Formula & Symmetry & Case & Method & Remark & Result \\
\hline
AlCo6P4 & P-6m2, hexagonal & - & PET-OMat-S (machine-learned potential) & - & formation energy -0.58 eV/atom \\
In3Ni2 & P-3m1, trigonal & ε_biax = +1% in the (11-20) plane & r²SCAN & - & strain normal to the (11-20) plane -0.846 % \\
Ag3FrS2 & P-3m1, trigonal & - & r²SCAN & - & static dielectric constant 6.4 \\
BeCd3Se2Te2 & Pmm2, orthorhombic & - & PET-OMat-S+D3(BJ) (machine-learned potential) & - & bulk modulus 50 GPa \\
PtS4Se2Sn3Te2 & Cm, monoclinic & - & r2SCAN+D3(BJ) & - & volume 25.1 Å³/atom \\
MgHfPtZn & F-43m & at 5 GPa & r²SCAN & without LO-TO splitting & highest zone-center phonon frequency 287 cm-1 \\
AgAlCdS3 & Cm, monoclinic & - & r²SCAN & doubtful & hole mass (harmonic mean over directions) 1.196 m_e \\
H6K2Sn & P-3m1, trigonal & - & PBEsol & without LO-TO splitting & highest zone-center phonon frequency 1539 cm-1 \\
CuNi2Sc3 & P4/mmm, tetragonal & - & rev-vdW-DF2 & - & volume 16.0 Å³/atom \\
LuNaPoTe & R-3m, rhombohedral & - & r²SCAN & - & computed band gap 1.31 eV \\
L12 Fe3Ga & Pm-3m & -2% biaxial strain in the (001) plane & vdW-DF2 & without LO-TO splitting & highest zone-center phonon frequency 269 cm-1 \\
SSe3Tl3V & R3m, rhombohedral & - & PBEsol & doubtful & mean electron effective mass 1.35 m_e \\
As2B3In2Sb3 & Imm2, orthorhombic & - & PBEsol & - & formation energy 0.34 eV/atom \\
Cs4Cu4SeTe3 & Cm, monoclinic & -1.5% uniaxial strain parallel to [100] & PBEsol+D3 & - & volume 37.5 Å³/atom \\
SSe5Ti3 & P3m1, trigonal & - & r2SCAN+rVV10 & - & density of states within about 0.2 eV of the Fermi level 0.232 states/eV per atom; shear modulus (Hill average) 25.67 GPa; Young's modulus (Hill average) 62.53 GPa; elastic constant C11 124.4 GPa; elastic constant C12 27.93 GPa; elastic constant C13 11.62 GPa \\
In3Mg & I4/mmm, tetragonal & at the lattice parameters of TiIn3 & PBEsol & - & computed band gap 0.00 eV \\
CaLuZn4 & F-43m, cubic & - & PBEsol & - & bulk modulus 69 GPa \\
O2Rb2Zn & Ibam, orthorhombic & - & PBEsol & - & elastic Debye temperature 191.8 K \\
Ge3Pb2Si & Cm, monoclinic & - & PBEsol & - & bulk modulus 50 GPa \\
CsLuO8S2 & P-3m1, trigonal & - & HSE06 & - & volume 18.4 Å³/atom \\
LiLuNiSn & F-43m, cubic & ε_biax = -2% in the (001) plane & r²SCAN & - & computed smallest direct gap 1.027 eV \\
D019 WCo3 & P63/mmc & -3% uniaxial strain along [0001] & PBEsol+DMFT & - & computed band gap 0.00 eV \\
CsIO6Pt & P312, trigonal & - & r2SCAN+D3(BJ)-ATM & doubtful & hole mass (harmonic mean over directions) 8.889 m_e \\
Hf3ZrS2 & P-3m1 & - & PBEsol & - & elastic constant C33 215.6 GPa; elastic constant C44 92.27 GPa; highest zone-centre vibration of the computed cell 384.7 cm⁻¹; energy of mixing from Zr2S and Hf2S in the P-3m1 structure 1.268 meV/atom; Poisson's ratio (Hill average) 0.323; longitudinal speed of sound in a polycrystal 4.639 km/s \\
FeAlO4 & P21/c & on the lattice of RuAlO4 & PBEsol+SOC & - & density of states within about 0.4 eV of the Fermi level 0.356 states/eV per atom; largest spin moment on one atom 2.118 μB; largest orbital moment on one atom, in size 0.004 μB \\
Au3Pd5Pt4 & Cm, monoclinic & - & r²SCAN & - & mean distance from Pd to its 12 nearest neighbours 2.803 Å; mean distance from Au to its 12 nearest neighbours 2.811 Å \\
GePdS2Se & C2/m, monoclinic & - & HSE06 & - & computed band gap 2.06 eV \\
AlGaHf & P4/nmm, tetragonal & - & r²SCAN & - & phonon-limited resistivity at 300 K 22.6 μΩ cm \\
Mg2Al2Se5 & P-3m1 & - & r2SCAN+D3(BJ) & - & volume 22.9 Å³/atom \\
BaMgW2O8 & I-4m2 & - & PBEsol & - & volume 16.1 Å³/atom \\
La2LiNbO6 & R3, rhombohedral & - & MACE-MPA-0 (machine-learned potential) & - & shear modulus (Hill average) 40.92 GPa; Young's modulus (Hill average) 99.41 GPa; elastic constant C11 162.1 GPa; elastic constant C12 67.93 GPa; elastic constant C13 21.76 GPa; elastic constant C33 59.68 GPa \\
Ta2Zr3 & Fmmm & - & r²SCAN & without LO-TO splitting & highest zone-center phonon frequency 146 cm-1 \\